compound	symmetry	method	remark	formation energy [eV/atom]
GdKTe<sub>4</sub>	P4/nbm, no. 125	r2SCAN meta-GGA	-	-1.1
Br<sub>4</sub>Cl<sub>2</sub>Pb<sub>3</sub>	P-3m1, no. 164	rVV10	-	-1.2
CoC<sub>4</sub>N<sub>2</sub>H<sub>4</sub>Br<sub>2</sub>	Cmmm, no. 65	SCAN+rVV10	-	-0.2
AlCuNi<sub>3</sub>Ti	Amm2, no. 38	DFT (PBEsol)	-	-0.4
BaO<sub>6</sub>PtTe	P312, no. 149	MACE-MPA-0 (machine-learned potential)	-	-1.6
ordered Rb<sub>0.5</sub>Na<sub>2.5</sub>As	Immm, no. 71	MACE-MPA-0 (machine-learned potential)	-	-0.4
Fe<sub>2</sub>Te<sub>3</sub> (iron(III) telluride)	R-3, no. 148	BEEF-vdW	-	0.0
Au2GeO3	Imm2	HSE06 hybrid DFT	-	-0.5
ordered BaPdSe<sub>0.5</sub>S<sub>1.5</sub>	Ima2, no. 46	optB88-vdW	doubtful: it includes the strain energy of another functional's geometry	-1.5
Pt2NiAg3	C2/m	rVV10	doubtful: it includes the strain energy of another functional's geometry	0.1
Ge<sub>4</sub>HfMn<sub>3</sub>Ti	Fmm2, no. 42	MACE-MPA-0 (machine-learned potential)	-	-0.3
BaN<sub>2</sub>O<sub>8</sub>Si	C2/m, no. 12	RPA@r2SCAN	-	-1.0